{"formula": "Mg4Zn2As2Te3", "sg": "No. 119", "case": "V_Te^{0}, Te-rich", "xc": "r2SCAN+rVV10", "defect formation enthalpy ΔHf [eV]": 3.47}
{"formula": "TiV2C2", "sg": "No. 166", "case": "Vac_C^{0}, C-rich", "xc": "r2SCAN meta-GGA", "defect formation enthalpy ΔHf [eV]": 2.45}
{"formula": "Ba11Sb4Te5", "sg": "No. 9", "case": "V_Te^{0}, Te-rich", "xc": "r2SCAN+rVV10", "defect formation enthalpy ΔHf [eV]": 4.54}
{"formula": "LiSr3AlSb2Se2", "sg": "No. 10", "case": "V_Se^{0}, Se-rich", "xc": "r2SCAN+rVV10", "defect formation enthalpy ΔHf [eV]": 5.21}
{"formula": "In2Nb4N3", "sg": "No. 187", "case": "V_In^{0}, In-rich", "xc": "r2SCAN meta-GGA", "defect formation enthalpy ΔHf [eV]": 1.01}
{"formula": "LiMgBN2", "sg": "I-4m2", "case": "neutral N vacancy, N-rich", "xc": "r2SCAN meta-GGA", "defect formation enthalpy ΔHf [eV]": 4.70}
{"formula": "MgB2N2", "sg": "No. 166", "case": "V_B^{0}, B-rich", "xc": "r2SCAN+rVV10", "defect formation enthalpy ΔHf [eV]": 1.97}
{"formula": "3R-MoSeS", "sg": "R3m", "case": "neutral Mo vacancy, Mo-rich", "xc": "r2SCAN+rVV10", "defect formation enthalpy ΔHf [eV]": 6.60}
{"formula": "Hf2O(AsO4)2", "sg": "No. 64", "case": "V_O^{0}, O-rich", "xc": "r2SCAN meta-GGA", "defect formation enthalpy ΔHf [eV]": 2.32}
{"formula": "LiZnVO4", "sg": "R3", "case": "neutral O vacancy, O-rich", "xc": "r2SCAN meta-GGA", "defect formation enthalpy ΔHf [eV]": 4.80}
{"formula": "RbB4CN3", "sg": "No. 189", "case": "V_N^{0}, N-rich", "xc": "r2SCAN meta-GGA", "defect formation enthalpy ΔHf [eV]": 6.83}
{"formula": "TiMo2Ga2B4", "sg": "No. 71", "case": "V_Ga^{0}, Ga-rich", "xc": "r2SCAN meta-GGA", "defect formation enthalpy ΔHf [eV]": 0.81}